First-principles data

We ran r²SCAN on HfPdAl₂ (Cmcm) and found that its CIELAB lightness is 79, its CIELAB a* (+ red, − green) is -1, its b* is 5 and its CIE 1976 a,b chroma is 5.

We ran r²SCAN on La₃Mg₇Ge₄ (C2/m) and found that its mean ε2 over 800–2500 nm (interband only, no Drude term) is 29.

We ran r²SCAN on CaNiGa4 (Cmcm) and found that its second-order elastic constant C44 is 45.9 GPa, its second-order elastic constant C55 is 62.4 GPa and its second-order elastic constant C66 is 44.7 GPa.

We ran r²SCAN on La2Pt4AgAl3 (P-4m2) and found that its distance between the nearest platinum and aluminum atoms is 2.49 Å, its distance between the nearest platinum and silver atoms is 2.72 Å and its distance between the nearest lanthanum and platinum atoms is 3.17 Å.

When Ag₄AuIn (Cmmm) is calculated with r²SCAN, the 4d-projected local density of states at the Fermi level per eV per silver atom is 0.043, the 5d-projected local density of states at the Fermi level per eV per gold atom is 0.070, the 5s-projected local density of states at the Fermi level per eV per indium atom is 0.11 and the 5p-projected local density of states at the Fermi level per eV per indium atom is 0.50.

We ran r2SCAN+rVV10 on Bi₃TeBr₇ (P3m1) and found that its E_hull is 14 meV per atom, its atomization energy per atom is 2.59 eV atom⁻¹, its density is 5.62 g cm⁻³ and its ΔHf (incl. SOC) is -0.641 eV atom⁻¹.

When Mn₆C₂N (P3̄1m) is calculated with r²SCAN, the electric field gradient Vzz at Mn is -1.20 ×10²¹ V/m², the ηQ(Mn) is 0.62, the abs(CQ) for Mn is 9.61 MHz, the highest pure quadrupole resonance frequency of manganese is 2.71 MHz, the electric field gradient Vzz at C is 0.13 ×10²¹ V/m² and the ηQ(C) is 0.00.

When MgPd₂F₈ (C2/m) is calculated with r²SCAN, the magnetization M is 0.00 μ_B/atom.

We ran r²SCAN on RbBiF₆ (R3̄) and found that its pressure coefficient of the band gap dE_g/dP is -16.6 meV/GPa, its calculated dE_g/d ln V is 0.28 eV, its calculated slope of the minimum direct gap vs. ln(V/V0) is -0.88 eV and its B is 17.1 GPa.

When Ga₂GePo (I4̄2d) is calculated with r2SCAN+rVV10, the ε2^inter(3 eV) is 14 and the ε2^inter(5 eV) is 9.4.

We ran HSE06 on UOBr₃ (P4₂/mnm) and found that its calculated smallest direct band-gap energy Eg,dir is 2.56 eV.

When Na₄Li₅(BO₃)₃ (C2/c) is calculated with r2SCAN shifted to the HSE06 gap, the long-wavelength index of refraction is 1.54, the electronic contribution to the dielectric constant is 2.39, the real refractive index (589 nm) is 1.56, the Δn(λ → ∞) is 0.022, the Δn at 589 nm is 0.023 and the V-number is 64.

We ran r2SCAN+U on YBi2NiO6 (R3) and found that its magnetization M is 0.00 μ_B/atom.

When K₄V₂O₅Se₂ (C2/m) is calculated with r²SCAN, the hole eff. mass (b direction) is 1.8 m_0 and the effective hole mass parallel to a is 4.5 m_0.

When Cs4SnSiSe6 (Cm) is calculated with HSE06, the calculated smallest direct band-gap energy Eg,dir is 2.78 eV, the calculated band gap with SOC is 2.77 eV and the calculated smallest direct gap including spin–orbit coupling (SOC) is 2.77 eV.

When Rb₂Mg₃CdF₁₂ (R3̄m) is calculated with r²SCAN, the VBM offset between the two spin channels is 0.21 eV and the spin splitting between the conduction band edges is 6.51 eV.